Simulation summary

Within r2SCAN, a neutral H interstitial in ScZnIn2 (Cmcm) (32-atom cell) is found to have a D(E) averaged from about 0.4 eV below to about 0.4 eV above E_F of 0.389 states/eV per atom.
Within HSE12, the (100) CsCaMnCl6 surface (C2) (thickness t = 3.5 Å) is found to have a VBM depth below vacuum of 8.08 eV.
Within r2SCAN, TiAuIn (Cmcm) is found to have a shear modulus (VRH average) of 44.44 GPa, a Young's modulus E in the Hill approximation of 119.4 GPa, a ν_H of 0.343, a polycrystalline longitudinal elastic wave velocity v_l of 4.154 km s⁻¹, a transverse acoustic velocity v_T in polycrystalline form of 2.029 km s⁻¹ and a Debye temperature Θ_D from the average sound velocity of 256.8 K.
Within PBEsol, the (111) facet of cubic diamond (carbon) (H-terminated 8.2 Å slab) is found to have a VBM depth below vacuum of 3.67 eV.
the (11-20) CsRbHCl surface (R3m) (thickness t = 4.5 Å) was studied in HSE12s, where its calculated E_g (direct) equals 3.666 eV.
A film, in (10-10) orientation, of Ti3Nb3GeSi2 (slab thickness of about 12 Å, surface indexed in the ordered cell) was studied in PBEsol, where its D(E) averaged from about 0.2 eV below to about 0.2 eV above E_F equals 0.869 states/eV per atom.
In2Ga2ZnCuO8 (Pm) was studied in TM (remark: doubtful: it includes the strain energy of another functional's geometry), where its ΔH_f equals -1.57 eV/atom.
Bi at the Cu position in Na3Cu2SbO6 (C2/m) (on 1 of 6 sublattice sites) was studied in r2SCAN (remark: not the ground state), where its length of lattice vector a equals 5.802 angstrom, its lattice parameter b equals 9.161 angstrom, its lattice constant c equals 5.861 angstrom, its avg. dopant–NN distance (4 neighbors) equals 2.292 angstrom and its lattice volume change on a per-atom basis equals 5.259 %.
Within HSE06, Ba2SrAlO (P4/mmm) is found to have a D(E) averaged from about 0.4 eV below to about 0.4 eV above E_F of 0.511 states/eV per atom, a shear modulus (VRH average) of 22.28 GPa, a Young's modulus E in the Hill approximation of 55.22 GPa, a single-crystal elastic constant C11 of 56.68 GPa, a single-crystal elastic constant C12 of 13.41 GPa and a single-crystal elastic constant C13 of 29.54 GPa.
Within r2SCAN+D3(BJ)-ATM, the (10-11) V4C3 surface (R-3m) (thickness t = 7.5 Å) is found to have a specific surface energy of 3.87 J m-2.
Within PET-OMat-S (machine-learned potential), the (100) VWRu surface (P4/nmm) (thickness t = 4.5 Å) is found to have a specific surface energy of 3.02 J m-2.
Within r2SCAN, Cd4Se3Te (R3m) is found to have a calculated largest energy gap near the Fermi level of 0.505 eV and a calculated highest occupied to lowest unoccupied eigenvalue gap of 0.505 eV.
Within r2SCAN, Tl at the Ga position (site 2 of 5) in ZnIn4Ga5 (P1) (on 1 of 15 sublattice sites) is found to have a D(E) averaged from about 0.4 eV below to about 0.4 eV above E_F of 0.378 states/eV per atom.
Within OFR2, Pb at the Sn position (3-fold site) in AgTlSn2Cl6 (P1) (on 1 of 6 sublattice sites) (remark: doubtful: it includes the strain energy of another functional's geometry) is found to have a substitution energy of -0.45 eV.
Zr3Fe (P4/mmm) was studied in EAM (force field), where its frequency of the lowest Γ-point optical mode (negative values denote imaginary frequencies) equals 123.0 cm-1.
Within r2SCAN, a film, in (110) orientation, of ScAuAg (approximately 7 Å thick) is found to have a D(E) averaged from about 0.2 eV below to about 0.2 eV above E_F of 0.671 states/eV per atom.
the (110) Zr4FeCu3 surface (P4/mmm) (thickness t = 11.3 Å) was studied in r2SCAN (remark: doubtful), where its work function Φ equals 3.82 eV.
S at the O position (site 5 of 7) in BaV2P4O14 (P-1) (on 1 of 28 sublattice sites) was studied in LDA (remark: doubtful: it includes the strain energy of another functional's geometry), where its substitution energy equals 3.61 eV.
RaB2PbO6 (R-3) was studied in r2SCAN, where its calculated largest energy gap near the Fermi level equals 2.411 eV and its calculated highest occupied to lowest unoccupied eigenvalue gap equals 2.411 eV.
Within HSE06, Pb at the Au position in AuCuIn2Te4 (I-42m) (on 1 of 5 sublattice sites) (remark: doubtful: it includes the strain energy of another functional's geometry) is found to have a substitution energy of 0.74 eV.
Ta2S3 (P6322) was studied in HSE06, where its D(E) averaged from about 0.4 eV below to about 0.4 eV above E_F equals 0.398 states/eV per atom.
the (101) Ti3Ru2Pt surface (P4/mmm) (thickness t = 8.8 Å) was studied in r2SCAN+rVV10+SOC, where its calculated VBM–CBM gap equals 0.00 eV.
Within SOGGA11, Ca substituting for Ag in chalcopyrite AgGaS2 (I-42d) (1 in 8) is found to have a calculated largest energy gap near the Fermi level of 1.209 eV and a calculated highest occupied to lowest unoccupied eigenvalue gap of 0.000 eV. In experiments on undoped AgGaS2 (chalcopyrite, I-42d), the band gap is 2.7 eV (298 K).
Within r2SCAN+rVV10, Ti3VRu8Ni4 (I4/mmm) is found to have a ΔH_f of -0.28 eV/atom.